DFT results

1. chalcopyrite ZnGeAs₂ (space group I-42d): HSE06 smallest vertical energy difference, up to 5 eV, between the electron band and the next band near the conduction band edge in HSE06 0.68 eV